formula	case	theory	remark	binding energy Eb of the aluminum 2p3/2 level with respect to the vacuum level of the surface without adsorbates (calibrated to one measured line) [eV]
am-Al2O3 with a surface OH concentration of 7.2 per nm²	surface Al atom (bonded to 5 O, and to N of the adsorbate; 1.9 Å below the adsorbate-free surface's top heavy atom) beside intact adsorbed MeNH2, coverage 0.90 × 10¹⁴ cm⁻²	r²SCAN ΔSCF on r²SCAN+rVV10 geometries	one small patch, and a learned potential made the glass; the surface is metastable, as it has a lower form; its calibration, in a metal, may not carry over	79.74